* MoCo3Al2 (P4/mmm): DFT (r2SCAN) lattice constant a 2.736 Å, lattice constant c 9.371 Å, density 7.736 g/cm³, mean distance to the nearest neighbour 2.456 Å, mean distance from Mo to its 12 nearest neighbours 2.657 Å
* spinel Ni2GeO4, Sb on the Ni site (SbNi), 1/8 substitution: DFT (r2SCAN) lattice constant a 8.381 Å, mean distance from the doped site to its 6 nearest neighbours 2.240 Å, change in volume per atom 5.876 %
* Nb5Mo4Co (P4/mmm): DFT (r2SCAN) lattice constant a 3.206 Å, lattice constant c 15.77 Å, density 9.292 g/cm³, mean distance to the nearest neighbour 2.753 Å, shortest distance between two atoms 2.709 Å
* L12 Fe3Ga (Pm-3m), Co substituting for Ga, 1 in 8: DFT (PBEsol) lattice constant a 3.589 Å, mean distance from the doped site to its 12 nearest neighbours 2.526 Å, change in volume per atom -0.751 %
* V6RhCu (Pm-3), Fe on the Rh site (Fe_Rh), 1/4 substitution: DFT (r2SCAN) lattice constant a 4.694 Å, mean distance from the doped site to its 12 nearest neighbours 2.579 Å, change in volume per atom -1.098 %
* In2GaP2As (I-4m2), Si on the Ga site (SiGa), 1/5 substitution: DFT (r2SCAN) lattice constant a 4.120 Å, lattice constant c 17.45 Å, mean distance from the doped site to its 4 nearest neighbours 2.320 Å, change in volume per atom 0.088 %
* Ta2VMoC2 (P3m1): DFT (r2SCAN) lattice constant a 3.052 Å, lattice constant c 9.474 Å
* K2NaZnF6 (I4/m), Al substituting for Zn, 1 in 4: DFT (PBEsol) lattice constant a 5.824 Å, lattice constant c 8.276 Å, mean distance from the doped site to its 6 nearest neighbours 1.825 Å, change in volume per atom -1.494 %
* Ca4YSe5 (I4/m), P on the Se site (PSe) (next to 4 Ca and 2 Y), 1/15 substitution: DFT (r2SCAN) lattice constant a 9.310 Å, lattice constant c 5.874 Å, mean distance from the doped site to its 6 nearest neighbours 2.840 Å, change in volume per atom 0.121 %
* Ta7W5 (Cmmm): DFT (r2SCAN) lattice constant a 6.478 Å, lattice constant b 19.56 Å, lattice constant c 3.222 Å
* ScTaRuFe (F-43m), Nb on the Ta site (NbTa), 1/8 substitution: DFT (r2SCAN) lattice constant a 6.235 Å, mean distance from the doped site to its 8 nearest neighbours 2.705 Å, change in volume per atom 0.042 %
* SrScPt2In (I-4m2): DFT (r2SCAN) lattice constant a 4.359 Å, lattice constant c 12.03 Å
* URhGa5 (P4/mmm): DFT (PBEsol) lattice constant a 4.260 Å, lattice constant c 6.687 Å [experimental value: a = 4.299, c = 6.8 Å (HoGa5Co type)]
* Hf5Sn3 (P6_3/mcm), Nb on the Hf site (NbHf) (8-fold site), 1/20 substitution: DFT (r2SCAN) lattice constant a 8.394 Å, lattice constant c 5.690 Å, mean distance from the doped site to its 8 nearest neighbours 2.897 Å, change in volume per atom -0.612 %
* Bi2Se2Te, nanosheet: hybrid DFT (HSE06) lattice constant a 4.220 Å, height between the outermost atoms 7.072 Å
* InAl3N3As (Pm): DFT (r2SCAN) lattice constant a 5.395 Å, lattice constant b 3.393 Å, lattice constant c 6.147 Å
* Ti2HfMoC4 (C2/m): DFT (r2SCAN) lattice constant a 10.33 Å, lattice constant b 3.120 Å, lattice constant c 5.401 Å, density 8.106 g/cm³, mean distance to the nearest neighbour 2.177 Å, β of the conventional cell 100.2 °
* NbW3Se5Te3 (P3m1), Br on the Se site (BrSe) (site 3 of 5), 1/15 substitution: r2SCAN+rVV10 lattice constant a 3.402 Å, lattice constant c 27.31 Å, mean distance from the doped site to its 3 nearest neighbours 2.666 Å, change in volume per atom 0.254 %
* Sr3InRhO6 (R-3c), Ru on the Rh site (RuRh), 1/4 substitution: DFT (r2SCAN) lattice constant a 9.638 Å, lattice constant c 11.44 Å, mean distance from the doped site to its 6 nearest neighbours 2.066 Å, change in volume per atom 0.248 %
* ε-Fe, substitutional Nb dopant (NbFe), 1/36 substitution: DFT (r2SCAN) lattice constant a 2.539 Å, lattice constant c 4.411 Å, mean distance from the doped site to its 12 nearest neighbours 2.659 Å, change in volume per atom 24.85 %
* Hg4SiSe6 (Cc), Ge substituting for Si, 1 in 4: DFT (PBEsol) lattice constant a 12.84 Å, lattice constant b 7.447 Å, lattice constant c 12.78 Å, mean distance from the doped site to its 4 nearest neighbours 2.350 Å, change in volume per atom 0.311 %
* ordered Sr0.125Ca0.875 (Fm-3m), La on the Sr site (LaSr), 1/4 substitution: DFT (r2SCAN) lattice constant a 11.23 Å, mean distance from the doped site to its 12 nearest neighbours 3.913 Å, change in volume per atom -1.087 %
* InGa5Se5S (Cm): r2SCAN+D3(BJ) lattice constant a 16.25 Å, lattice constant b 3.772 Å, lattice constant c 11.87 Å
* CsKCl2F2 (I4mm): DFT (r2SCAN) lattice constant a 4.016 Å, lattice constant c 19.17 Å
* Ti3WCu2 (P4/mmm): DFT (r2SCAN) lattice constant a 3.159 Å, lattice constant c 8.953 Å
* Na2Pd3O4 (Immm): DFT (r2SCAN) lattice constant a 3.056 Å, lattice constant b 5.467 Å, lattice constant c 13.14 Å
* BaSrGeSe4 (P2_1/m), Bi on the Ge site (BiGe), 1/4 substitution: DFT (r2SCAN) lattice constant a 7.202 Å, lattice constant b 7.138 Å, lattice constant c 8.904 Å, mean distance from the doped site to its 4 nearest neighbours 2.666 Å, change in volume per atom 2.714 %
* La2Ga2Sn (P4/mbm), Si substituting for Ga, 1 in 12: DFT (r2SCAN) lattice constant a 7.496 Å, lattice constant c 4.684 Å, mean distance from the doped site to its nearest neighbour 2.484 Å, change in volume per atom -0.372 %
* BaHf2O5 (C2/m): hybrid DFT (HSE06) lattice constant a 18.31 Å, lattice constant b 4.091 Å, lattice constant c 9.819 Å
* H4CdCN2OCl2 (P-1), P substituting for O, 1 in 4: rVV10 lattice constant a 3.876 Å, lattice constant b 8.217 Å, lattice constant c 9.586 Å, mean distance from the doped site to its nearest neighbour 1.826 Å, change in volume per atom 3.312 %
* Zn6S5Te (R3), Cl on the S site (ClS) (site 3 of 3), 1/20 substitution: DFT (r2SCAN) lattice constant a 6.780 Å, lattice constant c 19.25 Å, mean distance from the doped site to its 4 nearest neighbours 2.670 Å, change in volume per atom 1.698 %
* Pd3B (P6_322): DFT (r2SCAN) lattice constant a 5.041 Å, lattice constant c 4.844 Å, density 10.28 g/cm³, mean distance to the nearest neighbour 2.094 Å, mean distance from B to its 6 nearest neighbours 2.094 Å [experimental value: Pd3B (Pnma): density = 10.925 g/cm³ (X-ray)]